First-principles data

r2SCAN+rVV10 predicts that NaInGeAs in R-3m, No. 166 has a formation energy of -0.30 eV/atom. r²SCAN gives Ca2MgO3 in Immm, No. 71 a formation energy of -2.87 eV/atom. r²SCAN gives BaLa5Ir3 in Pbca, No. 61 a formation energy of -0.65 eV/atom. r²SCAN gives Zr2TiN4 in Pnma, No. 62 a formation energy of -1.74 eV/atom. r2SCAN+rVV10 predicts that Ti2MoAs5 in Cm, No. 8 has a formation energy of -0.57 eV/atom. r2SCAN+U gives CuFeInO4 in P2/m, No. 10 a formation energy of -1.50 eV/atom. HSE gives Ge2SiO6 in Pnnm, No. 58 a formation energy of -2.03 eV/atom. r²SCAN gives Ti2Mn3Co in R-3m, No. 166 a formation energy of -0.19 eV/atom. HSE predicts that Na2IrSiO6 in P21/c, No. 14 has a formation energy of -1.47 eV/atom. r2SCAN+rVV10 predicts that Y2C3Sb in C2/m, No. 12 (no spin) has a formation energy of -0.57 eV/atom. r²SCAN gives Hf2ZnSi4 in Cmcm, No. 63 a formation energy of -0.45 eV/atom. r2SCAN+U gives V3O4 in I41md, No. 109 a formation energy of -2.41 eV/atom. In experiments on HfO2 (monoclinic, P21/c), the formation enthalpy is -1145 kJ/mol. r²SCAN predicts that HfO2 in Pnma, No. 62 has a formation energy of -3.67 eV/atom. r2SCAN+D4 predicts that CNF5 in P1, No. 1 has a formation energy of -1.18 eV/atom. r2SCAN+rVV10 gives Sc3AsSe6 in C2221, No. 20 a formation energy of -1.51 eV/atom. r2SCAN+rVV10 gives Nb2SeO6 in C2, No. 5 (no spin) a formation energy of -2.32 eV/atom. r2SCAN+rVV10 predicts that Mg5CrAs4 in R3m has a formation energy of -0.64 eV/atom. r2SCAN+U predicts that Ba2NiPdO5 in P2/m, No. 10 has a formation energy of -1.85 eV/atom. r²SCAN predicts that WNiCu2 in Pmc21, No. 26 has a formation energy of 0.04 eV/atom. r²SCAN predicts that GaSiO2(BO3) in C2/c, No. 15 has a formation energy of -2.49 eV/atom. r²SCAN predicts that InWO in P-3, No. 147 has a formation energy of -0.88 eV/atom. r²SCAN gives ScAgC in P4/mmm, No. 123 a formation energy of -0.15 eV/atom. r2SCAN+U predicts that Li2CrNbV2O8 in C2/c has a formation energy of -2.59 eV/atom. r2SCAN+rVV10 gives YSn2S3Cl in Cm, No. 8 a formation energy of -1.22 eV/atom. r²SCAN predicts that Sc2AlN3 in Pmn21, No. 31 has a formation energy of -1.94 eV/atom. r²SCAN predicts that Tc5RuSb in P21/m, No. 11 has a formation energy of 0.10 eV/atom. r2SCAN+rVV10 gives Bi2GeSe5 in C2/c, No. 15 a formation energy of -0.31 eV/atom. r²SCAN predicts that TiNiGe in P63mc, No. 186 has a formation energy of -0.70 eV/atom. r2SCAN+rVV10 gives La2MgSnTe6 in C2/m a formation energy of -1.16 eV/atom. r²SCAN gives HfW2O6 in Pbcn, No. 60 a formation energy of -2.62 eV/atom. r2SCAN+rVV10 predicts that GeC in C2/m, No. 12 has a formation energy of 0.08 eV/atom. r²SCAN predicts that CdSc2S4 in Imma, No. 74 has a formation energy of -1.74 eV/atom.